When TaNbAu<sub>3</sub> (No. 63) is calculated with PET-OMAD-S (machine-learned potential), the formation energy is -0.1 eV atom⁻¹.
When Sc<sub>2</sub>AgIn (No. 225) is calculated with HSE06, the formation energy is -0.4 eV atom⁻¹.
We ran rVV10 on ordered Hf<sub>0.2</sub>Zr<sub>0.8</sub>S<sub>2</sub> (No. 12) and found that its formation energy is -1.7 eV atom⁻¹.
We ran PBEsol on Mg<sub>4</sub>ZnCu<sub>3</sub> (No. 123) and found that its formation energy is -0.1 eV atom⁻¹.
We ran r2SCAN on NbPdS<sub>2</sub> (No. 187) and found that its formation energy is -0.9 eV atom⁻¹.
We ran OFR2 on Be<sub>5</sub>Pd (No. 216) and found that its formation energy is -0.3 eV atom⁻¹.
When Ti3MoWAl (I4/mmm) is calculated with PET-OMat-S (machine-learned potential), the formation energy is -0.2 eV atom⁻¹.
When WVGeSi3 (Amm2) is calculated with HSE06, the formation energy is -0.3 eV atom⁻¹.